r²SCAN gives Pt2Si3 [P6_3/mmc] (treated as non-magnetic) a calculated band gap of 0.00 eV.